Crystal	Space group	Case	Theory	Remark	Result
wurtzite GaN	-	tantalum interstitial, μ_tot(q = +4) = 1 μB, μ_tot(q = +3) = 0 μB, q = +4 in a metastable atomic configuration	DFT (r2SCAN)	the same atoms are lower as another defect; an unsure charge correction; this method missed its lab check	(+4/+3) transition level above the valence band 0.23 eV; (+4/+3) transition level below the conduction band 2.14 eV
ZrSiO4	I41/amd	Mg on Si's site	hybrid DFT (HSE06)	the host's gap may be too narrow	(+2/+1) double donor level above the valence band 1.08 eV; (+2/+1) double donor level below the conduction band 5.38 eV
zinc blende SZn	No. 216	boron dopant on a sulfur site	hybrid DFT (HSE06)	the host's gap may be too narrow	(0/-1) acceptor level above the valence band 1.75 eV; (0/-1) acceptor level below the conduction band 1.63 eV; (-1/-2) double acceptor level above the valence band 2.64 eV; (-1/-2) double acceptor level below the conduction band 0.74 eV
rutile O₂Sn	-	carbon dopant on an oxygen site, μ_tot(q = +4) = 0 μB, μ_tot(q = +3) = 1 μB, q = +3 in a metastable atomic configuration	DD-r2SCAN	it has rearranged away from the named sites; one charge is never the lowest (negative U); the same atoms are lower as another defect; an unsure charge correction	(+4/+3) transition level above the valence band 2.97 eV; (+4/+3) transition level below the conduction band 1.02 eV
Si2CN4	Aea2	Zr on Si's site	DD-RSH-CAM	less sure for a partly filled d or f shell; the carriers may be the host's own; a charge may not be stable	(0/-1) acceptor level above the valence band 5.56 eV; (0/-1) acceptor level below the conduction band 1.89 eV; (-1/-2) double acceptor level above the valence band 5.87 eV; (-1/-2) double acceptor level below the conduction band 1.59 eV; (-2/-3) triple acceptor level above the valence band 6.73 eV; (-2/-3) triple acceptor level below the conduction band 0.73 eV
AlGa₃P₄	No. 215	fluorine dopant on a phosphorus site, alloy with an ordered atomic arrangement	G0W0@r2SCAN + r2SCAN relaxation energies	not converged with the cell's size; not checked against measurements	(+2/0) transition level above the valence band 1.07 eV
beta-Ga₂O₃	No. 12	magnesium-iron pair (Mg(Ga)–Fe(Ga)), most stable configuration of each charge state	hybrid DFT (HSE06)	not checked against measurements	(+1/0) donor level above the valence band 0.64 eV; d(ET − EV)/dp, +1/0 level 17 meV/GPa; rate of change with pressure of EC − ET for the (+1/0) level 29 meV/GPa
β-N₄Si₃	No. 176	silicon-silicon pair (Si(N)–Si(N)), most stable configuration of each charge state	DFT (r2SCAN)	the pair may not be bound; not checked against measurements	(+2/0) transition level above the valence band 0.53 eV; d(ET − EV)/dp, +2/0 level -1 meV/GPa; rate of change with pressure of EC − ET for the (+2/0) level 15 meV/GPa
bixbyite In2O3	Ia-3	N on O's site next to interstitial H, net spin 1 μB at charge +1 and 0 μB at charge 0, in a metastable form at charge 0	DD-r2SCAN	one charge is never the lowest (negative U)	(+1/0) donor level above the valence band 2.14 eV; (+1/0) donor level below the conduction band 1.37 eV
AlGaSb₂	No. 115	tin dopant on a gallium site, alloy with an ordered atomic arrangement	DD-RSH-CAM + a hydrogenic model with r2SCAN's band mass	spin-orbit coupling matters here, and is left out; not converged with the cell's size; this method missed its lab check	(+1/0) donor level above the valence band 1.15 eV; (+1/0) donor level below the conduction band 0.01 eV
B1 MgO	-	gallium-gallium pair (Ga(Mg)–Ga(Mg)), most stable configuration of each charge state	DD-r2SCAN	the pair may not be bound; not checked against measurements	(0/-2) transition level above the valence band 7.48 eV; d(ET − EV)/dp, 0/-2 level 54 meV/GPa; rate of change with pressure of EC − ET for the (0/-2) level 11 meV/GPa
monoclinic HfO₂	No. 14	carbon dopant on an oxygen site, 4e site, 3 Hf + 1 O neighbors, mean distance 2.19 Å	r2SCAN with HSE06 band edges	an unsure finite-size correction; the host's gap may be too narrow	(+6/+4) transition level above the valence band 1.95 eV; (+6/+4) transition level below the conduction band 3.74 eV